| formula | space group | case | method | result |
|---|---|---|---|---|
| V2PdSi2 | #127 | - | r2SCAN+rVV10 | near-Fermi-level density of states (DOS, window half-width ≈ 0.2 eV) 0.830 states/eV per atom |
| HfTi2C2 | #156 | pressure: 10 GPa | LDA | near-Fermi-level density of states (DOS, window half-width ≈ 0.2 eV) 0.368 states/eV per atom |
| PtMo2Se4Te2 | #187 | - | PBEsol+SOC | near-Fermi-level density of states (DOS, window half-width ≈ 0.2 eV) 0.243 states/eV per atom |
| UReB3 | #194 | under biaxial strain of +3.6% in the (0001) plane, other dimensions fixed | r2SCAN+SOC | near-Fermi-level density of states (DOS, window half-width ≈ 0.2 eV) 0.969 states/eV per atom; E_strain 59.23 meV atom⁻¹; average of the two in-plane principal stresses (tension taken as positive) 21.07 GPa |